CGe3Si6 (space group Imm2)
functional: r2SCAN
energy of formation: 0.24 eV per atom